Calculated properties

r²SCAN+rVV10 run on Pca2₁ ZrO2, pinned to the (101) surface mesh of the polar phase at +2% biaxial strain, own lowest-energy film orientation finished: volume per cation = 34.68 Å3, σin-plane, mean (+ tensile, − compressive) = 6.6 GPa
binary-encounter-Bethe (BEB) theory on Hartree-Fock orbitals with an ωB97M-V threshold run on gaseous SnMe3(NSi2H6), name: (disilylamido)trimethyltin (remark: this method missed its lab check) finished: maximum total electron-impact ionization cross section = 22.4 Å²
harmonic transition-state theory on r²SCAN+rVV10//rev-vdW-DF2 run on dissociation of adsorbed CH3CH2I into adsorbed CH3CHI and H on PF3-precovered Ir(111) (2.9 PF3 per nm²), 1.03 nm² surface supercell (remark: the same calculation in rev-vdW-DF2 missed its lab check on clean surfaces' barriers; an adsorbed state may be short-lived; further bonds break past the saddle) finished: log10 of the reverse reaction rate per site in s⁻¹ at unit coverages and 300 °C = 5.4
LAK on r²SCAN geometries run on GaAlAs2 (P-4m2) with C on 6.25% of the As sites (1.4×10²¹ cm⁻³), ordered alloy, periodic array of neutral dopants, at the undoped r2SCAN lattice, no spin-orbit coupling (remark: the same calculation in HSE06 missed its lab check) finished: c-axis optical mass m*_opt (undoped host, rigid bands, same hole concentration) = 0.527 m0, rigid-band in-plane (⊥ c) optical effective mass of the undoped host at the same hole density = 0.525 m0
r2SCAN run on non-crystalline In–Ga–Zn oxide with [In]:[Ga]:[Zn] = 2:3:1, O atom (bonded to 1 In and 2 Ga; 3.49 Å from the defect) at an O vacancy (charge 0; the missing O was bonded to 1 In and 2 Ga; nearest metals In at 1.6 Å, Ga at 1.8 Å, Ga at 2.1 Å, In at 2.9 Å and In at 3.6 Å) (remark: not checked against measurements; a learned potential made the glass; with the core hole its sign may differ) finished: initial-state O 1s core-level binding energy shift relative to the O average in the defect-free film = 0.00 eV, O 1s binding energy shift without final-state effects, relative to the same atom in the absence of the defect = -0.07 eV
DLPNO-CCSD(T)/CBS//B3LYP-D4 plus ωB97M-V/SMD solvation run on aqueous cleavage of the Si-O bond of Si(SiH3)3-OH (a cluster model of silicon) by OH⁻, 3 added explicit waters, c(etchant) = 1 mol/L, along the associative path (remark: this method missed its lab check) finished: Gibbs free energy of association of the separated reactants into the reactant complex at 25 °C = -21.6 kJ/mol, relative Gibbs energy of TS1 (Si-O bond forming and H transfer, 25 °C, separated reactants taken as zero) = 41.4 kJ/mol, Gibbs free energy of the intermediate (adduct) relative to the separated reactants at 25 °C = 17.9 kJ/mol, G(TS2) − G(separated reactants) for the Si–O bond-breaking step at 25 °C = 41.8 kJ/mol, Gibbs free energy of the product complex relative to the separated reactants at 25 °C = -18.2 kJ/mol
PBEsol + non-self-consistent spin-orbit coupling on rescaled r²SCAN geometries run on osmium (Os) (P6_3/mmc, #194), unsupported (0001) film with a thickness of 1.08 nm, made, 5-atomic-layer slab, ordered Cl adsorption on the top side at a coverage of 7.7 × 10¹⁴ atoms/cm², conduction along [1-100] at 300 K (remark: not checked against measurements; the adsorbed atoms are so close that they probably repel and overlap) finished: conductance per unit width in the ballistic limit = 16.4 G₀/nm, G_ballistic/A = 1.18 ×10¹⁵ S/m², bulk-normalized ballistic conductance per area = 1.08, σ/σ_bulk in the constant relaxation time approximation with τ = τ_bulk = 0.722, ballistic conductance normalized to the clean-film value in the same crystallographic direction = 0.785
r²SCAN+rVV10//rev-vdW-DF2 run on Cu(P(CH3)3)Cp adsorbed on Al-terminated θ-CuAl2(001) precovered with 3.3 (Cp) per nm², 1.83 nm² surface supercell (remark: the same calculation in rev-vdW-DF2 missed its lab check on clean surfaces; the search may have missed a lower arrangement of the layer; it binds differently on the clean surface) finished: weakening of adsorption relative to the clean surface (positive if weaker) = 1.07 eV
PBEsol ΔSCF on r²SCAN+rVV10 geometries run on TiO2(001) (anatase, hydroxylated, terminal OH at 4.7 nm⁻²), Ti atom (in I3Ti; bonded to 3 I, and to 2 O of the surface) of the adsorbed product of the step O-H* + TiI4 → O-TiI3* + HI, adsorbed at a surface density of 0.78 × 10¹⁴ per cm² (remark: its lab check passed, but had no case like this; the real surface's full reconstruction is left out; its calibration, in a metal, may not carry over; the product may have lower forms; less sure for a transition metal in a compound) finished: binding energy Eb of the titanium 2p3/2 level with respect to the vacuum level of the surface without adsorbates (calibrated to one measured line) = 461.99 eV
PBEsol run on clean Mo(110), band of the antisymmetric Mo-N stretch of NH2 bonded to two Mo (one mode per cell) at the reacting site before the step NH2* → NH* + H* (earlier: NH2 is adsorbed alone), 1.1 nm² supercell (remark: not checked against measurements) finished: infrared band strength per cell for out-of-plane polarisation = 0.0 km/mol
r2SCAN run on non-crystalline In–Ga–Zn oxide with [In]:[Ga]:[Zn] = 5:1:6, O atom (bonded to 2 In and 2 Zn; 3.17 Å from the defect) at an O vacancy holding one H (charge +1; as H on metal; the missing O was bonded to 2 In and 2 Zn; nearest metals Zn at 1.7 Å, In at 2.0 Å, In at 2.6 Å, Zn at 2.8 Å and Zn at 3.0 Å) (remark: such values missed their lab check; a learned potential made the glass) finished: ¹⁷O quadrupolar coupling constant C_Q = -1.91 MHz, asymmetry parameter of the nuclear quadrupole interaction = 0.30
B3LYP-D4/C-PCM with no outer waters run on [Ce(C5H7O2)(H2O)6]3+ in water, square antiprismatic, singlet, ligand bound by 2 carbonyl O; ligand, in any protonation state: acetylacetonate finished: bond length between cerium and the ligand's carbonyl O = 2.228 Å, shortest Ce–O(water) distance = 2.468 Å, longest Ce–O(aqua) distance = 2.519 Å